Simulation summary

A (100) film of LaPdAuGe2 (about 9 Å thick (on the ordered crystal's own axes)) was studied in TM, where its density of states within about 0.2 eV of the Fermi energy equals 0.634 states/eV per atom.
A (100)-oriented film of Ti2MoAl3 (thickness: approx. 8 Å, indexing: ordered cell, substitution: Ga for outermost Al) was studied in HSE06 hybrid DFT, where its density of states within about 0.2 eV of the Fermi energy equals 0.334 states/eV per atom.
Within DFT-LDA, the (110) surface of VPd2Zn (P4/mmm) (7.7 Å film) (remark: doubtful) is found to have a density of states within about 0.2 eV of the Fermi energy of 0.748 states/eV per atom and a spin polarization near the Fermi level of 17.53 %.
The (10-10) surface of Ca3Au2AgIn3 (P-62m) (6.8 Å film) was studied in r2SCAN+SOC (remark: doubtful), where its density of states within about 0.2 eV of the Fermi energy equals 0.487 states/eV per atom.
Au5AgZn4 (P4/mmm) was studied in DFT (PBEsol), where its density of states within about 0.2 eV of the Fermi energy equals 0.252 states/eV per atom.
The (10-10) surface of CaMgSc2Zn4 (R-3m) (6.8 Å film) was studied in r2SCAN meta-GGA, where its density of states within about 0.2 eV of the Fermi energy equals 0.615 states/eV per atom.
Within DFT-LDA, TaRuCu2 (I4/mmm) is found to have a density of states within about 0.2 eV of the Fermi energy of 0.396 states/eV per atom and a ⟨v_F⟩ of 4.452 10⁵ m/s.
Within vdW-DF3-opt1, the (10-11) face of CoPt2Al4 (R-3m) (10.7 Å thin film) is found to have a density of states within about 0.2 eV of the Fermi energy of 0.228 states/eV per atom.
Within MS1, a (110)-oriented film of MoRu3Si2 (approximately 8 Å thick, indexed in the unit cell of the ordered structure) is found to have a density of states within about 0.2 eV of the Fermi energy of 0.489 states/eV per atom.
Within DFT (PBEsol), the (101) surface of Ag3Cu7 (P4/mmm) (5.6 Å film) (remark: doubtful) is found to have a density of states within about 0.2 eV of the Fermi energy of 0.354 states/eV per atom.
The (100) face of La2Au2Al (P4/mbm) (11.8 Å thin film) was studied in r2SCAN+D3(BJ)+SOC, where its density of states within about 0.2 eV of the Fermi energy equals 0.667 states/eV per atom.
Within WC, the (010) face of Ga (Cmcm) (16.0 Å thin film) is found to have a density of states within about 0.2 eV of the Fermi energy of 0.391 states/eV per atom.
The (001) surface of LaGa3 (C2/m) (6.9 Å film) was studied in HSE06 hybrid DFT, where its density of states within about 0.2 eV of the Fermi energy equals 0.550 states/eV per atom.
The (010) face of Ti2Al (Pnma) (9.0 Å thin film) was studied in DFT-LDA, where its density of states within about 0.2 eV of the Fermi energy equals 1.268 states/eV per atom.
Within DFT-LDA, the (0001) face of Cs2TaBr6 (P-3m1) (12.5 Å thin film) is found to have a density of states within about 0.2 eV of the Fermi energy of 1.128 states/eV per atom.
The (100) face of BaAu (Pnma) (12.4 Å thin film) was studied in optB88-vdW, where its density of states within about 0.2 eV of the Fermi energy equals 0.750 states/eV per atom.